{"formula": "NiCoZrMg", "sg": "F-43m", "xc": "DFT (r2SCAN)", "interband ε2 (3 eV)": 15, "interband ε2 (5 eV)": 8.0}
{"formula": "Ta₂Y₅O₁₂", "sg": "C2/m", "xc": "DFT (r2SCAN)", "interband ε2 (0.5 eV)": 0.00, "interband ε2 (0.75 eV)": 0.00, "interband ε2 (1 eV)": 0.00, "interband ε2 (1.25 eV)": 0.01, "interband ε2 (1.5 eV)": 0.02, "interband ε2 (2 eV)": 0.00}
{"formula": "Sn₃Ni₂La₃", "sg": "Cmcm", "xc": "DFT (r2SCAN)", "interband ε2 (3 eV)": 12, "interband ε2 (5 eV)": 8.0}
{"formula": "Y4Te3S", "sg": "R-3m", "xc": "r2SCAN+rVV10", "interband ε2 (0.5 eV)": 52, "interband ε2 (0.75 eV)": 22, "interband ε2 (1 eV)": 38, "interband ε2 (1.25 eV)": 17, "interband ε2 (1.5 eV)": 8.3, "interband ε2 (2 eV)": 3.2}
{"formula": "Al₄NiCoSc₂", "sg": "Amm2", "xc": "DFT (r2SCAN)", "interband ε2 (0.5 eV)": 47, "interband ε2 (0.75 eV)": 35, "interband ε2 (1 eV)": 23, "interband ε2 (1.25 eV)": 27, "interband ε2 (1.5 eV)": 28, "interband ε2 (2 eV)": 20}
{"formula": "Zn₈Sr₃Ba", "sg": "P3m1", "xc": "DFT (r2SCAN)", "interband ε2 (3 eV)": 10, "interband ε2 (5 eV)": 4.4}
{"formula": "AlIn₂Au₄Sr₂", "sg": "I4/mmm", "xc": "DFT (r2SCAN)", "interband ε2 (0.5 eV)": 39, "interband ε2 (0.75 eV)": 39, "interband ε2 (1 eV)": 34, "interband ε2 (1.25 eV)": 23, "interband ε2 (1.5 eV)": 15, "interband ε2 (2 eV)": 10}
{"formula": "SnZn₂PtBa", "sg": "I4mm", "xc": "DFT (r2SCAN)", "interband ε2 (3 eV)": 8.6, "interband ε2 (5 eV)": 5.3}